DFT results

At the HSE12 level, perovskite SrHfS3 shows a theoretical largest Eg near the Fermi energy of 2.583 eV and a theoretical energy of the lowest unoccupied state relative to the highest occupied state of 2.583 eV. At the r2SCAN level, the Te(As) defect (next to 3 Al and 1 B) in trigonal AlB2As3 (P3m1, no. 156) (1 of 27 replaced) shows a theoretical largest Eg near the Fermi energy of 0.471 eV and a theoretical energy of the lowest unoccupied state relative to the highest occupied state of 0.000 eV. According to vdW-DF3-opt2, a (110)-oriented tetragonal Sr4Mg3Ag surface (P4/mmm, no. 123) (t_film = 14.3 Å) has a WF of 3.03 eV. According to PBEsol, tetragonal TiTaCu (P4/nmm, no. 129) has a cell volume per atom of 15.1 A^3/atom. At the r2SCAN level, the neutral Vac(Y) defect (site 2 of 2) in tetragonal Y3TaPt12 (P4/mmm, no. 123) (pure-element reservoirs, 32-atom supercell) shows a defect formation enthalpy ΔHf of 5.63 eV. According to PBEsol, a (001)-oriented monoclinic Lu5Ir2 surface (C2/c, no. 15) (t_film = 10.4 Å) has a DOS near EF (about ±0.2 eV) of 0.894 states/eV per atom. At the r2SCAN+rVV10 level, the (100) surface of MnAuO3 (P21/m) (8.9 Å film) (remark: not the ground state) shows a theoretical band gap Eg of 0.00 eV. According to PBEsol, the Ga(V) defect in zircon-type LuVO4 (I41/amd, no. 141) (1 of 6 replaced) has a total magnetization of the cell of 2 μB and a maximum site-projected spin moment of 0.325 μB. At the PBEsol level, the (010) surface of Co2PtNi4 (Imm2) (5.2 Å film) shows a WF of 4.98 eV. According to LDA, a neutral H interstitial in Rb2O (R-3m) (24-atom cell, Rb-rich) (remark: doubtful: it includes the strain energy of another functional's geometry) has a defect formation enthalpy ΔHf of -1.50 eV. At the MACE-MPA-0+D3(BJ) (machine-learned potential) level, orthorhombic Al11InP2Sb10 (Amm2, no. 38) shows a cell volume per atom of 27.6 A^3/atom. According to SG4, orthorhombic ordered Hf2.5Ti2.5Ge3 (Amm2, no. 38) has a DOS near EF (about ±0.4 eV) of 0.617 states/eV per atom.